Simulation summary

monoclinic SrN6 (space group P2_1/m) | DFT-PBEsol | ⟨d_NN⟩ (Sr site, 9-fold coordination): 2.748 Å